Cu2CdSiS4 (Pmc21, orthorhombic) by r²SCAN's bands fitted to HSE06's (with spin-orbit coupling) → bandgap of the input band structure (HSE06 with spin-orbit coupling, negative if the bands overlap) 2.32 eV
KZr2SbSe6 (P-31m, trigonal), temperature: 600, bands: hse06, doping: 21 by r²SCAN's bands fitted to HSE06's (with spin-orbit coupling) → bandgap of the input band structure (HSE06 with spin-orbit coupling, negative if the bands overlap) 1.89 eV
TlGaTeS (Fmmm, orthorhombic), temperature: 900, bands: hse06, doping: 19 by r²SCAN's bands fitted to HSE06's (with spin-orbit coupling) → bandgap of the input band structure (HSE06 with spin-orbit coupling, negative if the bands overlap) 0.61 eV
Mg3PbO (Pm-3m, cubic), temperature: 300, bands: hse06, doping: 20 by r²SCAN's bands fitted to HSE06's (with spin-orbit coupling) → bandgap of the input band structure (HSE06 with spin-orbit coupling, negative if the bands overlap) -0.26 eV
ordered SnTe0.25Se1.75 (R3m, rhombohedral), temperature: 900, bands: hse06, doping: 19 by r²SCAN's bands fitted to HSE06's (with spin-orbit coupling) → bandgap of the input band structure (HSE06 with spin-orbit coupling, negative if the bands overlap) 0.47 eV
zinc peroxide (Pa-3, cubic), temperature: 600, bands: hse06, doping: 21 by r²SCAN's bands fitted to HSE06's (with spin-orbit coupling) → bandgap of the input band structure (HSE06 with spin-orbit coupling, negative if the bands overlap) 4.51 eV
ZnInAlGeN4 (I-4, tetragonal), temperature: 600, bands: hse06, doping: 21 by r²SCAN's bands fitted to HSE06's (with spin-orbit coupling) → bandgap of the input band structure (HSE06 with spin-orbit coupling, negative if the bands overlap) 2.82 eV
ZnGaAlGeN4 (I-4, tetragonal), temperature: 600, bands: hse06, doping: 21 by r²SCAN's bands fitted to HSE06's (with spin-orbit coupling) → bandgap of the input band structure (HSE06 with spin-orbit coupling, negative if the bands overlap) 3.55 eV
AuSiAs (R-3, rhombohedral), temperature: 600, bands: hse06, doping: 21 by r²SCAN's bands fitted to HSE06's (with spin-orbit coupling) → bandgap of the input band structure (HSE06 with spin-orbit coupling, negative if the bands overlap) 0.96 eV
TlCu2TaTe4 (Ama2, orthorhombic), temperature: 600, bands: hse06, doping: 21 by r²SCAN's bands fitted to HSE06's (with spin-orbit coupling) → bandgap of the input band structure (HSE06 with spin-orbit coupling, negative if the bands overlap) 1.20 eV
Li3Sr2NbP4 (P-3m1, trigonal), temperature: 900, bands: hse06, doping: 19 by r²SCAN's bands fitted to HSE06's (with spin-orbit coupling) → bandgap of the input band structure (HSE06 with spin-orbit coupling, negative if the bands overlap) 1.04 eV
CaCu2O2 (I41/amd), temperature: 600, bands: hse06, doping: 21 by r²SCAN's bands fitted to HSE06's (with spin-orbit coupling) → bandgap of the input band structure (HSE06 with spin-orbit coupling, negative if the bands overlap) 2.73 eV